DFT results

- BeCdHgTe₃ [Cm, No. 8]: HSE06 calculated energy band gap 1.48 eV
- Sc₄Cu₄O₄SSe₃ [P4mm, No. 99]: DD-RSH-CAM+SOC calculated energy band gap 2.74 eV
- BiSeBr [P2₁/m, No. 11]: GW (G0W0@PBE) calculated energy band gap 2.08 eV; vs measured: BiSeBr (Pnma): optical gap 1.54 eV (light polarised E perpendicular to c)
- Sn₂PbGeSe₂Te₂ [Pm, No. 6]: HSE06 calculated energy band gap 0.60 eV